First-principles data

Within DFT (r2SCAN), an Mn atom replacing Mo at the coincident-lattice interface between tetragonal MoSi2(110) and the (0001) face of Ti (substituting on the most compressed Mo site, solute coverage 1 atom/0.71 nm², coincidence of 4:9 surface cells, twist angle 0.1°, in-plane strain in Ti of 2.8% and 2.5%) (remark: not checked against measurements; an idealized interface, with no sites tried inside the Ti) is found to have a solute segregation energy, referenced to a substitutional site in bulk MoSi2 (negative values favour segregation) of -0.38 eV.
Cl substituting for Si at the coincidence interface of tetragonal MoSi2(110) with bcc Ta(110) (solute coverage 1 atom per 1.06 nm², 3:7 coincidence cell, 24.7° rotation, Ta strained 1.4% and -3.1%) was studied in RPBE (remark: not checked against measurements; an idealized interface, with no sites tried inside the Ta), where its solute binding energy at the most stable site relative to a substitutional site in bulk MoSi2, negative if bound equals -1.17 eV.
Within RPBE, W substituting for Si at the (211) twin boundary in C11b MoSi2 (one solute atom per 0.85 nm²) (remark: not checked against measurements) is found to have a solute binding energy at the most stable site relative to a substitutional site in bulk MoSi2, negative if bound of -2.71 eV.
Cu in place of Mo at the MoSi2(110) (tetragonal) / TaN(0001) (WC-type, Ta-terminated) coincidence interface (area per solute 0.71 nm², supercell with 4:9 surface cells, rotation angle 0.1°, in-plane strains in TaN of 2.8% and 2.5%) was studied in DFT (PBEsol) (remark: not checked against measurements; an idealized interface, with no sites tried inside the TaN), where its solute binding energy at the most stable site relative to a substitutional site in bulk MoSi2, negative if bound equals -2.28 eV.